First-principles data

| Formula | Case | Functional | Remark | Result |
|---|---|---|---|---|
| cleavage of the Si(NH2)2–F bond in gas-phase SiF(NH2)2 | - | CCSD(T)//ωB97X-D3(BJ) | not checked against measurements | bond dissociation energy at 0 K 4.54 eV |
| amorphous Si3N4 slab bearing 4.3 NH2 and 4.3 NH per square nanometer of surface | etch step (*N)3SiF + HF(g) + H2O(g) → (*N)2SiF2 + *NH + H2O(g) (HF breaking the Si-N back bond, with H2O as the proton's relay), Si site with initial bond lengths Si-F 1.61 Å and Si-N 1.74, 1.74, 1.75 Å, breaking the 1.74 Å bond, 1.16 nm² cell | HSE06-D3(BJ)//r²SCAN+rVV10 with a ωB97M-V cluster correction | r2SCAN+rVV10 missed its lab check on barriers; a lower path may exist; its edge-sharing tetrahedra may be unusually reactive; one patch of a glass that a learned potential made; one site of one small amorphous model; the surface is metastable, as it has a lower form | activation barrier (from the adsorbed state) 1.97 eV; transition-state energy (relative to the separated reactants) 0.79 eV; reverse barrier (from the adsorbed products) 2.58 eV |